Simulation summary

We ran r²SCAN ΔSCF on r²SCAN+rVV10 geometries on a surface O atom (bonded to 2 Hf, and to Zr of the adsorbate; 0.1 Å above the adsorbate-free surface's top heavy atom) beside the adsorbed product of the step ZrCl4 → ZrCl3* + Cl* on pristine monoclinic HfO2(-111) (adsorbed at an areal density of 0.76/nm²) (remark: its lab check passed, but had no case like this; the product may have lower forms) and found that its O 1s binding energy (referenced to the vacuum level of the adsorbate-free surface, calibrated to one measured line) is 535.75 eV, its O 1s core-level shift with respect to the substrate line is 0.26 eV, its O 1s CLS in the initial-state approximation, relative to the substrate peak is 0.23 eV and its final-state contribution to the O 1s core-level shift relative to the substrate peak is 0.03 eV.
We ran LAK ΔSCF on r²SCAN geometries on an O atom (bonded to 3 Zr at 2.07 to 2.23 Å; 0.6 Å from the defect's centre; 4.5 Å into the amorphous ZrO2 from the electrode's outer plane) at an O vacancy (3.9 Å into the amorphous ZrO2 from the electrode's outer plane) in a stack of amorphous ZrO2 between TiN(001) electrodes with 5.2 more O per nm² (remark: atoms' shifts narrowly missed their lab check; one small model of the interface; includes a wider rearrangement of the stack; atoms move off their sites; the defect has rebonded away from its first site; the oxide's binding energies are probably too high) and found that its O 1s BE (vs. E_F, calibrated to one measured line) is 530.36 eV.
We ran PBEsol ΔSCF on r²SCAN+rVV10 geometries on a surface O atom (bonded to H and Ti, and to Zr of the adsorbate; donating an H bond to O; 0.1 Å below the adsorbate-free surface's top heavy atom) beside reacted Zr(NMe2)4 (turned into C8H26N4Zr (with H2 from the slab, on O)) on surface-hydroxylated anatase TiO2(001) (4.7 OH_t/nm²) (adsorbed at an areal density of 0.78/nm²) (remark: its lab check passed, but had no case like this; the real surface's full reconstruction is left out; other products may be lower) and found that its O 1s binding energy (referenced to the vacuum level of the adsorbate-free surface, calibrated to one measured line) is 536.92 eV and its O 1s core-level shift with respect to the substrate line is 1.24 eV.
When an O atom (in C2H6O2Sb; bonded to H and Sb; accepting an H bond from O, donating an H bond to O) of the adsorbed product of the step O-Sb(OEt)2* + H2O → O-Sb(OH)(OEt)* + EtOH (earlier: Sb(OEt)3 binds at O-H and loses OEt as EtOH) on (101) surface of α-cristobalite SiO2 with a single-silanol density of 4.9 nm⁻² (adsorbed at an areal density of 0.61/nm²) is calculated with HSE06 ΔSCF on r²SCAN+rVV10 geometries (remark: its lab check passed, but had no case like this; the product may have lower forms; less sure, as electrons probably drifted into a level that the hole pulls down), the O 1s binding energy (referenced to the vacuum level of the adsorbate-free surface, calibrated to one measured line) is 537.79 eV and the O 1s core-level shift with respect to the substrate line is -0.16 eV.